| Crystal | Space group | System | Theory | Remark | Substitution energy [eV] |
|---|---|---|---|---|---|
| HfSe₆Te₂Zr₃ | P3m1, No. 156 | Bi on the Se site (site 2 of 6), site fraction 1/18 | HSE06+D3(BJ) | doubtful: it includes the strain energy of another functional's geometry | 2.91 |
| Mg₅Si₃ (magnesium silicide) | Fmmm, No. 69 | As on the Si site (5-fold site), site fraction 1/12 | PET-MAD-S 1.6 (machine-learned potential) | - | -0.92 |
| Hf₂Se₂Te₄Ti | - | Bi on the Te site (next to 3 Hf) in a sheet, site fraction 1/12 | r²SCAN | - | 1.91 |
| zinc-blende CdS | F-43m | Cr substituting for Cd, 1 in 16 | PET-OMat-S+D3(BJ) (machine-learned potential) | - | 0.96 |
| Ti2Pt2NiCuAl2 | P-4m2 | Ga substituting for Cu, 1 in 4 | GGA-PBEsol | - | 0.23 |
| Hf3Ge2 | P4/mbm | Ru substituting for Hf (6-fold site), 1 in 18 | PET-OMat-S (machine-learned potential) | - | 1.45 |
| Mn-Sn compound MnSn₂ | I4/mcm, No. 140 | Ta on the Sn site, site fraction 1/16 | GGA-PBEsol | doubtful | 0.73 |
| B2 AlRu | - | Ti on the Ru site, site fraction 1/16 | GGA-PBEsol | - | -0.01 |
| chalcopyrite As₂GeMg | - | Zn on the Mg site, site fraction 1/8 | r²SCAN | - | 0.70 |
| Al₂As₃Ga₂P | Amm2, No. 38 | In on the Al site (next to 2 As and 2 P), site fraction 1/8 | r²SCAN | - | 0.62 |
| AgCuPS4 | I-4 | Ge substituting for P, 1 in 5 | optPBE-vdW | doubtful: it includes the strain energy of another functional's geometry | 0.51 |
| ZnTe (zinc telluride) | F4̄3m, No. 216 | Hf on the Zn site, site fraction 1/16 | WC | doubtful: it includes the strain energy of another functional's geometry | 1.76 |
| Mn2CoAl | F-43m | In substituting for Co, 1 in 8 | AM05 | doubtful: it includes the strain energy of another functional's geometry | 1.26 |
| chalcopyrite GeSb₂Zn | - | Te on the Sb site, site fraction 1/16 | GGA-PBEsol | - | 0.12 |
| Pd-Au-In compound PdAuIn₂ | P4/mmm, No. 123 | Mn on the Pd site, site fraction 1/8 | r²SCAN | doubtful | 1.35 |
| WO₃ (tungsten oxide) | P2₁2₁2₁, No. 19 | S on the O site (site 3 of 3), site fraction 1/24 | r²SCAN | - | 3.68 |
| Y-Cu-Zn-Ga compound Y₄CuZn₂Ga | R3̄m, No. 166 | Mg on the Zn site, site fraction 1/8 | HSE | - | 0.61 |
| C40 CrSi₂ | P6₂22, No. 180 | Be on the Si site, site fraction 1/18 | PET-OMat-S (machine-learned potential) | - | -0.27 |
| Fe-Cu-Al compound FeCu₂Al₄ | I4/mmm, No. 139 | Si on the Al site, site fraction 1/20 | PET-OMAD-S (machine-learned potential) | - | -0.13 |
| Ca2MgAsSb | Cmc21 | Na substituting for Ca (9-fold site), 1 in 12 | optB88-vdW | doubtful: it includes the strain energy of another functional's geometry | 1.71 |
| AsHfPTi | P6₃mc, No. 186 | Te on the P site, site fraction 1/8 | PET-OMAD-S (machine-learned potential) | - | 2.33 |
| CuInO₄Si | Imma, No. 74 | Al on the Si site, site fraction 1/6 | optB86b-vdW | doubtful: it includes the strain energy of another functional's geometry | -0.25 |
| Sc₂GaAl₂N₅ (scandium gallium aluminum nitride) | R3̄m, No. 166 | In on the Ga site, site fraction 1/4 | AM05 | doubtful: it includes the strain energy of another functional's geometry | 1.50 |
| Ge₉SiSn₂ | P3m1, No. 156 | Sb on the Sn site (site 1 of 2), site fraction 1/8 | SG4 | doubtful | 0.40 |